Crystal & Space group & System & Functional & Remark & Result \\
\hline
tetragonal U₂Pt₂In(100) & No. 127 & 11.5 Å thick film & PBEsol+SOC & not the ground state & electronic density of states near the Fermi level (within about 0.2 eV) 2.345 states/eV per atom; maximum local spin moment 2.213 μ_B; largest magnitude of the atomic orbital moment μL 2.822 μ_B \\
monoclinic Cu₂InSeS₂(010) & No. 9 & 17.4 Å thick film & r²SCAN+D3(BJ)-ATM & - & electronic density of states near the Fermi level (within about 0.2 eV) 0.550 states/eV per atom \\
Zr6FeCo5 & Cmmm & (010) surface, 6.7 Å film & PBEsol+SOC & - & electronic density of states near the Fermi level (within about 0.2 eV) 0.827 states/eV per atom; maximum local spin moment 0.726 μ_B; largest magnitude of the atomic orbital moment μL 0.036 μ_B \\
rhombohedral Y₄Zn₃Sn & No. 166 & - & HSEsol & - & electronic density of states near the Fermi level (within about 0.2 eV) 0.511 states/eV per atom \\
hexagonal ScIrSn(101̄0) & No. 189 & 6.5 Å thick film & r2SCAN & - & electronic density of states near the Fermi level (within about 0.2 eV) 0.655 states/eV per atom \\
monoclinic AuSb₂S₂ & No. 11 & - & MS-B86bl & - & electronic density of states near the Fermi level (within about 0.2 eV) 0.181 states/eV per atom \\
hexagonal Ti₂InN(101̄0) & No. 194 & 13.2 Å thick film & LDA & - & electronic density of states near the Fermi level (within about 0.2 eV) 0.835 states/eV per atom \\
monoclinic TaTi₂Si₃ & No. 10 & - & r²SCAN+SOC & - & electronic density of states near the Fermi level (within about 0.2 eV) 0.545 states/eV per atom \\
monoclinic Zr₂TiPdTe₈ & No. 6 & free-standing 2D crystal, 1 monolayer & r2SCAN & - & electronic density of states near the Fermi level (within about 0.2 eV) 0.279 states/eV per atom \\
Ta₅Nb₄Pt & - & (110)-cut slab, ~9 Å thick ({110} of the parent cubic lattice) & r2SCAN & - & electronic density of states near the Fermi level (within about 0.2 eV) 1.027 states/eV per atom \\
tetragonal SrRh₂SiGe(110) & No. 129 & 4.2 Å thick film & r²SCAN+SOC & doubtful & electronic density of states near the Fermi level (within about 0.2 eV) 0.502 states/eV per atom \\
tetragonal Pu₂Pd₂In(101) & No. 127 & 6.9 Å thick film & PBEsol & not the ground state & electronic density of states near the Fermi level (within about 0.2 eV) 3.544 states/eV per atom; electron spin polarization in an energy window around EF 87.02 %; maximum local spin moment 5.088 μ_B \\